r2SCAN gives ZrNi2As (#194) a calculated E_gap of 0.00 eV. r²SCAN+U predicts that MnSnO3 (#167) has a calculated E_gap of 1.64 eV. HSE06 gives Ag2CrH2F8 (#12) a calculated E_gap of 0.00 eV. HSE06 gives C12H11ClN4O (#2) a calculated E_gap of 3.84 eV. r2SCAN predicts that Au7In2Bi (#65) has a calculated E_gap of 0.00 eV. HSE06 gives Sr2BiVO6 (#36) a calculated E_gap of 4.18 eV. HSE06 gives O2F (#8) a calculated E_gap of 3.72 eV. HSE06 gives Ca3Cu3(AsO4)4 (C2) a calculated E_gap of 3.79 eV. HSE06 gives K2AgCoF6 (#71) a calculated E_gap of 2.02 eV. HSE06 predicts that MgPd2PtO6 (#65) has a calculated E_gap of 0.48 eV. HSE06 predicts that Nb2Se3S (P3m1) has a calculated E_gap of 0.00 eV. HSE06 gives Ga3AlSe4 (P63mc) a calculated E_gap of 1.83 eV.